DFT results

vdW-DF gives the (110) surface of La2YNi (space group P4mm) (9.8 Å film) (remark: doubtful: it includes the strain energy of another functional's geometry) a γ_surf of 0.91 J/m2. DFT (r2SCAN) gives the (110) surface of RhCu4Zn5 (space group P4/mmm) (4.2 Å film) a γ_surf of 1.37 J/m2. PET-OMat-S (machine-learned potential) gives the tetragonal CrWB2 (110) surface (space group I4_1md) (d_slab = 6.4 Å) a γ_surf of 2.60 J/m2. DFT (PBEsol) gives the tetragonal Zn2AuPt3 (110) surface (space group P4/mmm) (d_slab = 10.1 Å) a γ_surf of 1.73 J/m2. DFT (PBEsol) gives the trigonal SrSbAsO6 (11-20) surface (space group P312) (d_slab = 10.2 Å) a γ_surf of 1.03 J/m2. SevenNet-l3i5 (machine-learned potential) gives the Heusler AlPd2Ti (110) surface (d_slab = 15.3 Å) a γ_surf of 1.30 J/m2. DFT (r2SCAN) gives the orthorhombic SnAu5Y6 (010) surface (space group Cmmm) (d_slab = 7.6 Å) a γ_surf of 1.06 J/m2. DFT-LDA gives the tetragonal SnCs2Cl4Br2 (100) surface (space group I4/mmm) (d_slab = 15.0 Å) (remark: doubtful: it includes the strain energy of another functional's geometry) a γ_surf of 0.15 J/m2. DFT-LDA predicts that the tetragonal SnCo2U2 (100) surface (space group P4/mbm) (d_slab = 7.2 Å) (remark: doubtful: it includes the strain energy of another functional's geometry) has a γ_surf of 1.98 J/m2. DFT (r2SCAN) predicts that the hexagonal SnV (10-10) surface (space group P6/mmm) (d_slab = 12.5 Å) has a γ_surf of 1.47 J/m2. GAM predicts that the tetragonal Ga4Ag5 (110) surface (space group I4/mmm) (d_slab = 7.0 Å) (remark: doubtful: it includes the strain energy of another functional's geometry) has a γ_surf of 0.46 J/m2. PET-MAD-S 1.6 (machine-learned potential) gives the trigonal NbHfCN (11-20) surface (space group P3m1) (d_slab = 4.7 Å) a γ_surf of 3.15 J/m2.